Relaxed structures from a DFT study of interstitial La at the 90° Shockley partial in Si (Fd-3m)

They can include metastable forms and reference structures, such as a clean host or a free molecule. Learned potentials proposed many of the starting structures, and made any amorphous part.

The defect in the dipole's cell (LaSi576, charge -1), relaxed in r2SCAN:
577
Lattice="18.8433 -18.9121 -0.0004 21.0148 18.9121 -0.0003 0 0 15.3992" pbc="T T T"
Si 16.478 -12.979 0.032
Si 23.092 -12.994 0.042
Si 18.689 -12.198 0.031
Si 25.264 -12.16 0.037
Si 11.946 -9.827 0.026
Si 7.479 -6.653 0.047
Si 9.708 -5.785 0.043
Si 35.43 2.766 0.045
Si 30.752 5.865 0.023
Si 32.988 6.695 0.032
Si 26.264 9.055 0.004
Si 28.499 9.863 0.028
Si 15.163 12.183 0.026
Si 21.757 12.211 0.032
Si 17.344 13 0.028
Si 23.973 12.998 0.043
Si 21.025 -16.153 0.09
Si 16.612 -15.338 0.059
Si 9.699 -3.37 0.065
Si 31.767 -2.82 0.084
Si 5.073 -2.749 0.101
Si 38.002 -0.391 0.146
Si 8.658 2.898 0.127
Si 4.356 3.566 0.095
Si 17.253 15.351 0.064
Si 23.877 15.357 0.081
Si 19.432 16.159 0.078
Si 2.499 0.402 0.175
Si 35.765 0.413 0.162
Si 31.383 -0.513 0.251
Si 4.752 -0.393 0.251
Si 9.099 0.62 0.529
Si 11.365 0.629 1.428
Si 28.554 -0.909 1.712
Si 15.739 -0.397 1.696
Si 24.594 0.393 1.736
Si 26.296 -3.697 1.835
Si 13.146 -3.472 1.824
Si 19.873 -3.55 1.838
Si 28.52 -3.159 1.842
Si 15.441 -2.741 1.823
Si 22.1 -2.747 1.835
Si 22.353 -0.398 1.779
Si 17.994 0.394 1.765
Si 18.288 2.741 1.823
Si 24.951 2.727 1.844
Si 11.786 2.911 1.785
Si 20.524 3.548 1.839
Si 27.242 3.485 1.846
Si 14 3.596 1.806
Si 14.061 5.936 1.846
Si 21.927 -9.869 1.92
Si 15.309 -9.814 1.924
Si 28.521 -9.794 1.871
Si 24.119 -9.077 1.913
Si 17.536 -9.046 1.916
Si 30.73 -6.778 1.87
Si 17.552 -6.688 1.877
Si 24.102 -6.748 1.879
Si 26.298 -6.01 1.862
Si 13.084 -5.85 1.877
Si 19.778 -5.905 1.873
Si 32.904 -5.949 1.949
La 29.84 1.378 1.918
Si 20.639 5.907 1.873
Si 27.356 5.864 1.895
Si 16.266 6.709 1.868
Si 22.871 6.7 1.885
Si 9.693 6.802 1.864
Si 16.282 9.054 1.904
Si 22.905 9.063 1.918
Si 11.905 9.817 1.87
Si 25.136 9.848 1.93
Si 18.481 9.856 1.915
Si 17.717 -16.146 2.007
Si 19.91 -15.355 2.008
Si 13.141 -12.957 1.97
Si 19.79 -13.003 1.965
Si 15.361 -12.175 1.956
Si 21.984 -12.215 1.961
Si 10.822 -9.016 1.953
Si 10.83 -6.616 1.956
Si 6.323 -5.885 1.977
Si 32.839 -3.609 1.994
Si 6.251 -3.513 2.014
Si 34.997 -2.776 1.998
Si 8.471 -2.648 2.026
Si 5.452 2.768 2.032
Si 32.217 2.826 2.017
Si 34.394 3.605 1.999
Si 7.579 3.662 2.039
Si 7.516 5.993 1.969
Si 29.609 6.643 1.95
Si 29.619 9.044 1.953
Si 18.442 12.21 1.952
Si 25.112 12.218 1.963
Si 20.642 13.002 1.962
Si 20.54 15.358 2.001
Si 22.738 16.15 2.013
Si 1.432 -0.401 2.094
Si 34.731 -0.421 2.106
Si 39.043 0.408 2.081
Si 32.516 0.333 2.191
Si 5.818 0.421 2.201
Si 8.096 -0.311 2.388
Si 12.379 -0.305 3.422
Si 14.669 0.405 3.596
Si 12.025 -2.645 3.741
Si 25.486 -0.454 3.705
Si 19.058 -0.403 3.7
Si 27.682 0.235 3.689
Si 21.299 0.406 3.717
Si 15.006 2.748 3.723
Si 10.784 3.76 3.735
Si 18.634 -9.848 3.849
Si 25.221 -9.833 3.845
Si 20.844 -9.063 3.842
Si 27.419 -9.058 3.803
Si 14.177 -9.038 3.846
Si 14.196 -6.661 3.808
Si 20.853 -6.709 3.807
Si 27.405 -6.741 3.792
Si 29.634 -6.077 3.801
Si 16.445 -5.901 3.798
Si 23.059 -5.918 3.803
Si 29.634 -3.777 3.796
Si 23.131 -3.569 3.773
Si 16.54 -3.541 3.756
Si 18.793 -2.754 3.76
Si 25.34 -2.802 3.763
Si 21.603 2.752 3.764
Si 17.226 3.54 3.75
Si 23.86 3.548 3.772
Si 17.331 5.898 3.788
Si 23.977 5.909 3.806
Si 10.788 6.065 3.776
Si 13.007 6.743 3.775
Si 19.547 6.699 3.801
Si 26.228 6.68 3.819
Si 13.004 9.064 3.795
Si 19.576 9.058 3.835
Si 15.197 9.851 3.83
Si 21.791 9.85 3.847
Si 21.024 -16.155 3.943
Si 16.606 -15.343 3.938
Si 16.472 -12.985 3.892
Si 23.09 -12.997 3.894
Si 18.683 -12.205 3.886
Si 25.262 -12.164 3.89
Si 11.942 -9.831 3.877
Si 7.48 -6.653 3.897
Si 9.708 -5.786 3.893
Si 9.7 -3.371 3.915
Si 31.739 -2.824 3.911
Si 28.225 2.662 3.894
Si 4.355 3.564 3.947
Si 30.736 5.846 3.893
Si 32.976 6.686 3.894
Si 26.263 9.059 3.851
Si 28.5 9.862 3.878
Si 15.158 12.189 3.869
Si 21.757 12.21 3.882
Si 17.339 13.005 3.88
Si 23.973 12.997 3.892
Si 17.243 15.358 3.928
Si 23.877 15.357 3.932
Si 19.423 16.16 3.932
Si 5.074 -2.749 3.951
Si 37.968 -0.393 4.008
Si 2.499 0.4 4.027
Si 35.422 2.762 3.967
Si 8.659 2.899 3.976
Si 30.782 3.459 3.956
Si 4.753 -0.393 4.101
Si 35.711 0.401 4.055
Si 31.238 -0.533 4.198
Si 9.102 0.621 4.378
Si 11.367 0.63 5.276
Si 28.989 -0.607 5.385
Si 15.737 -0.399 5.549
Si 17.992 0.394 5.62
Si 11.786 2.912 5.634
Si 28.522 -9.801 5.724
Si 30.734 -6.8 5.729
Si 17.542 -6.699 5.731
Si 24.144 -6.704 5.73
Si 13.082 -5.852 5.729
Si 19.768 -5.911 5.728
Si 26.349 -5.937 5.714
Si 19.863 -3.555 5.695
Si 26.398 -3.601 5.687
Si 13.145 -3.474 5.675
Si 28.611 -2.901 5.676
Si 22.087 -2.752 5.697
Si 15.439 -2.743 5.675
Si 22.313 -0.402 5.666
Si 24.534 0.401 5.65
Si 18.288 2.742 5.674
Si 24.916 2.738 5.71
Si 20.522 3.549 5.692
Si 14 3.597 5.655
Si 14.061 5.937 5.695
Si 20.638 5.907 5.723
Si 16.265 6.71 5.715
Si 22.871 6.7 5.735
Si 9.694 6.796 5.715
Si 16.281 9.057 5.75
Si 11.908 9.8 5.725
Si 13.103 -13.011 5.825
Si 19.798 -12.996 5.817
Si 15.328 -12.207 5.81
Si 21.993 -12.202 5.813
Si 21.944 -9.85 5.772
Si 15.294 -9.838 5.776
Si 17.522 -9.059 5.768
Si 10.819 -9.018 5.804
Si 24.138 -9.045 5.765
Si 10.829 -6.617 5.806
Si 32.899 -5.95 5.793
Si 6.323 -5.885 5.826
Si 32.823 -3.609 5.834
Si 27.193 3.534 5.795
Si 27.336 5.9 5.754
Si 7.516 5.99 5.82
Si 29.599 6.646 5.814
Si 29.615 9.045 5.807
Si 22.905 9.063 5.768
Si 25.136 9.848 5.781
Si 18.48 9.856 5.763
Si 18.44 12.211 5.8
Si 25.112 12.218 5.812
Si 20.64 13.002 5.811
Si 17.728 -16.143 5.868
Si 19.919 -15.35 5.864
Si 6.252 -3.514 5.863
Si 34.97 -2.751 5.851
Si 8.472 -2.648 5.875
Si 1.428 -0.402 5.942
Si 39.038 0.408 5.928
Si 31.984 2.669 5.882
Si 5.454 2.766 5.881
Si 34.203 3.532 5.856
Si 7.58 3.659 5.889
Si 20.538 15.358 5.851
Si 22.737 16.149 5.862
Si 34.589 -0.404 5.98
Si 5.824 0.42 6.049
Si 32.283 0.31 6.113
Si 8.1 -0.31 6.236
Si 12.377 -0.304 7.272
Si 27.978 0.309 7.37
Si 14.665 0.406 7.447
Si 25.697 -0.396 7.501
Si 27.415 -6.732 7.639
Si 29.634 -6.052 7.637
Si 29.635 -3.747 7.61
Si 16.533 -3.545 7.609
Si 23.174 -3.537 7.617
Si 18.786 -2.756 7.616
Si 25.393 -2.743 7.601
Si 12.024 -2.645 7.59
Si 19.043 -0.405 7.565
Si 21.279 0.407 7.592
Si 28.386 2.645 7.634
Si 15.004 2.749 7.573
Si 21.591 2.755 7.622
Si 17.224 3.542 7.599
Si 23.843 3.552 7.64
Si 10.786 3.758 7.586
Si 17.33 5.9 7.637
Si 10.789 6.063 7.628
Si 13.008 6.739 7.628
Si 16.466 -12.99 7.738
Si 23.095 -12.993 7.743
Si 18.68 -12.203 7.734
Si 25.265 -12.159 7.739
Si 11.931 -9.847 7.727
Si 18.638 -9.844 7.697
Si 25.227 -9.826 7.693
Si 20.85 -9.052 7.691
Si 27.423 -9.051 7.651
Si 14.167 -9.048 7.696
Si 7.478 -6.651 7.748
Si 14.19 -6.669 7.658
Si 20.87 -6.695 7.655
Si 16.439 -5.906 7.65
Si 23.082 -5.892 7.65
Si 9.707 -5.785 7.743
Si 30.723 5.801 7.741
Si 23.971 5.912 7.661
Si 19.545 6.7 7.65
Si 26.222 6.695 7.684
Si 32.952 6.668 7.742
Si 13.007 9.058 7.651
Si 19.575 9.059 7.684
Si 26.258 9.069 7.709
Si 15.198 9.851 7.677
Si 21.791 9.85 7.696
Si 28.497 9.865 7.732
Si 15.158 12.189 7.714
Si 21.757 12.21 7.73
Si 17.337 13.008 7.727
Si 23.973 12.997 7.741
Si 21.033 -16.153 7.792
Si 16.573 -15.348 7.775
Si 9.699 -3.37 7.764
Si 31.763 -2.872 7.794
Si 5.074 -2.749 7.799
Si 37.948 -0.392 7.845
Si 35.377 2.759 7.787
Si 8.66 2.898 7.827
Si 30.727 3.387 7.757
Si 4.361 3.568 7.797
Si 17.234 15.36 7.768
Si 23.878 15.356 7.779
Si 19.416 16.162 7.777
Si 4.759 -0.393 7.947
Si 2.508 0.402 7.868
Si 35.683 0.399 7.882
Si 31.305 -0.592 8.15
Si 9.101 0.62 8.229
Si 11.365 0.629 9.127
Si 29.061 -0.603 9.194
Si 15.729 -0.398 9.402
Si 26.419 -3.579 9.527
Si 13.142 -3.474 9.525
Si 19.88 -3.548 9.541
Si 28.637 -2.89 9.511
Si 15.435 -2.742 9.526
Si 22.112 -2.741 9.539
Si 22.389 -0.395 9.493
Si 17.979 0.397 9.477
Si 24.651 0.4 9.451
Si 18.279 2.744 9.526
Si 24.971 2.745 9.543
Si 11.786 2.91 9.485
Si 14 3.596 9.507
Si 20.512 3.552 9.545
Si 14.062 5.934 9.547
Si 15.295 -9.839 9.624
Si 21.95 -9.843 9.62
Si 28.524 -9.796 9.572
Si 17.524 -9.057 9.616
Si 24.144 -9.035 9.613
Si 30.733 -6.781 9.571
Si 17.549 -6.695 9.578
Si 24.157 -6.692 9.578
Si 13.079 -5.853 9.578
Si 19.778 -5.905 9.575
Si 26.362 -5.919 9.558
Si 27.267 3.485 9.554
Si 20.634 5.91 9.575
Si 27.345 5.865 9.594
Si 16.265 6.711 9.565
Si 22.866 6.702 9.589
Si 9.696 6.8 9.564
Si 16.282 9.057 9.599
Si 22.902 9.065 9.62
Si 11.907 9.814 9.571
Si 18.481 9.856 9.612
Si 25.132 9.855 9.635
Si 18.441 12.21 9.646
Si 17.722 -16.141 9.7
Si 19.915 -15.347 9.704
Si 13.101 -13.015 9.667
Si 19.8 -12.992 9.663
Si 15.326 -12.208 9.656
Si 21.996 -12.197 9.66
Si 10.816 -9.02 9.653
Si 10.826 -6.619 9.656
Si 32.912 -5.968 9.652
Si 6.321 -5.883 9.676
Si 32.85 -3.636 9.709
Si 6.251 -3.512 9.712
Si 34.986 -2.754 9.705
Si 8.471 -2.648 9.724
Si 31.967 2.658 9.701
Si 5.458 2.768 9.73
Si 34.19 3.527 9.694
Si 7.583 3.662 9.739
Si 7.518 5.993 9.669
Si 29.601 6.637 9.654
Si 29.615 9.039 9.654
Si 25.109 12.223 9.664
Si 20.641 13.002 9.658
Si 20.537 15.357 9.694
Si 22.737 16.149 9.708
Si 1.436 -0.401 9.778
Si 34.637 -0.403 9.837
Si 39.051 0.412 9.751
Si 5.822 0.421 9.899
Si 32.349 0.315 10.009
Si 8.098 -0.311 10.087
Si 12.371 -0.305 11.124
Si 28.061 0.298 11.205
Si 25.749 -0.399 11.348
Si 14.659 0.406 11.3
Si 25.407 -2.739 11.446
Si 12.021 -2.646 11.441
Si 19.066 -0.4 11.4
Si 21.315 0.406 11.416
Si 28.417 2.646 11.449
Si 15.002 2.748 11.426
Si 10.785 3.758 11.436
Si 18.642 -9.84 11.544
Si 25.229 -9.822 11.541
Si 14.171 -9.044 11.543
Si 20.855 -9.048 11.539
Si 27.425 -9.044 11.499
Si 14.193 -6.666 11.506
Si 20.876 -6.691 11.503
Si 27.421 -6.722 11.486
Si 29.64 -6.039 11.485
Si 16.444 -5.902 11.496
Si 23.088 -5.888 11.498
Si 29.645 -3.732 11.456
Si 16.54 -3.541 11.455
Si 23.186 -3.533 11.464
Si 18.795 -2.751 11.458
Si 21.601 2.754 11.463
Si 17.22 3.544 11.453
Si 23.86 3.544 11.466
Si 17.328 5.902 11.489
Si 23.976 5.907 11.508
Si 10.789 6.063 11.476
Si 13.007 6.743 11.476
Si 19.545 6.702 11.503
Si 26.227 6.682 11.518
Si 13.006 9.064 11.496
Si 19.574 9.059 11.535
Si 15.201 9.843 11.531
Si 21.79 9.851 11.548
Si 21.031 -16.152 11.634
Si 16.588 -15.34 11.614
Si 16.475 -12.983 11.582
Si 23.096 -12.991 11.591
Si 18.687 -12.198 11.581
Si 25.266 -12.156 11.587
Si 11.935 -9.842 11.574
Si 7.477 -6.651 11.595
Si 9.706 -5.786 11.593
Si 9.697 -3.371 11.615
Si 31.778 -2.866 11.649
Si 5.073 -2.749 11.649
Si 35.397 2.767 11.614
Si 30.745 3.391 11.593
Si 4.361 3.569 11.642
Si 30.732 5.803 11.582
Si 32.96 6.674 11.585
Si 26.259 9.061 11.553
Si 28.496 9.866 11.575
Si 15.166 12.178 11.572
Si 21.756 12.211 11.581
Si 17.344 13.001 11.577
Si 23.972 12.999 11.594
Si 17.247 15.352 11.618
Si 23.877 15.358 11.629
Si 19.427 16.16 11.625
Si 38.003 -0.389 11.679
Si 2.501 0.403 11.716
Si 35.771 0.416 11.701
Si 8.66 2.898 11.677
Si 4.753 -0.393 11.796
Si 31.364 -0.578 12.024
Si 9.098 0.62 12.08
Si 11.362 0.629 12.979
Si 29.103 -0.601 13.078
Si 15.736 -0.399 13.246
Si 22.394 -0.393 13.332
Si 17.991 0.395 13.314
Si 24.656 0.384 13.295
Si 11.784 2.911 13.336
Si 27.231 3.497 13.326
Si 28.523 -9.797 13.419
Si 30.734 -6.781 13.418
Si 17.551 -6.69 13.425
Si 24.156 -6.693 13.426
Si 13.082 -5.851 13.426
Si 19.779 -5.902 13.42
Si 26.361 -5.919 13.407
Si 26.419 -3.579 13.378
Si 13.144 -3.473 13.373
Si 19.881 -3.545 13.386
Si 28.636 -2.884 13.359
Si 15.439 -2.742 13.373
Si 22.111 -2.741 13.382
Si 18.288 2.744 13.373
Si 24.945 2.729 13.389
Si 13.998 3.598 13.358
Si 20.522 3.55 13.391
Si 14.06 5.937 13.397
Si 20.637 5.908 13.424
Si 27.349 5.876 13.438
Si 16.265 6.71 13.419
Si 22.872 6.699 13.436
Si 9.694 6.799 13.412
Si 11.906 9.814 13.419
Si 17.734 -16.139 13.541
Si 13.12 -12.996 13.508
Si 19.802 -12.991 13.511
Si 15.342 -12.195 13.502
Si 21.997 -12.197 13.509
Si 15.302 -9.828 13.471
Si 21.95 -9.844 13.468
Si 17.53 -9.05 13.463
Si 10.82 -9.017 13.501
Si 24.144 -9.036 13.461
Si 10.829 -6.617 13.505
Si 32.914 -5.967 13.503
Si 6.322 -5.885 13.527
Si 34.994 -2.76 13.548
Si 32.033 2.672 13.508
Si 34.233 3.551 13.526
Si 7.517 5.991 13.518
Si 29.605 6.651 13.488
Si 29.614 9.048 13.499
Si 16.283 9.055 13.454
Si 22.904 9.062 13.469
Si 25.135 9.846 13.483
Si 18.482 9.855 13.464
Si 18.443 12.208 13.498
Si 25.111 12.218 13.514
Si 20.642 13.002 13.51
Si 20.543 15.358 13.545
Si 19.923 -15.346 13.55
Si 32.849 -3.635 13.565
Si 6.249 -3.513 13.563
Si 8.469 -2.648 13.575
Si 1.439 -0.4 13.635
Si 34.742 -0.398 13.632
Si 39.056 0.413 13.612
Si 5.452 2.767 13.58
Si 7.579 3.66 13.588
Si 22.741 16.151 13.56
Si 5.816 0.42 13.749
Si 32.521 0.351 13.795
Si 8.093 -0.311 13.937
Si 12.377 -0.304 14.972
Si 28.01 0.248 15.056
Si 14.666 0.406 15.146
Si 19.061 -0.405 15.244
Si 25.712 -0.412 15.22
Si 28.341 2.688 15.222
Si 27.423 -9.049 15.346
Si 27.413 -6.729 15.335
Si 29.636 -6.041 15.333
Si 16.447 -5.899 15.346
Si 23.077 -5.898 15.345
Si 29.647 -3.731 15.297
Si 16.54 -3.54 15.304
Si 23.168 -3.543 15.312
Si 18.794 -2.754 15.306
Si 25.386 -2.76 15.297
Si 12.024 -2.645 15.29
Si 21.306 0.405 15.251
Si 15.005 2.749 15.273
Si 21.606 2.753 15.311
Si 17.226 3.541 15.301
Si 23.864 3.544 15.322
Si 10.783 3.76 15.286
Si 17.331 5.899 15.338
Si 10.787 6.065 15.326
Si 13.006 6.744 15.326
Si 13.004 9.065 15.346
Si 18.64 -9.84 15.393
Si 25.225 -9.828 15.39
Si 20.851 -9.053 15.388
Si 14.181 -9.034 15.392
Si 14.198 -6.658 15.355
Si 20.866 -6.696 15.35
Si 30.835 3.482 15.382
Si 23.979 5.905 15.358
Si 19.546 6.7 15.352
Si 26.233 6.673 15.372
Si 19.575 9.059 15.386
Si 15.2 9.846 15.384
Si 21.791 9.851 15.397
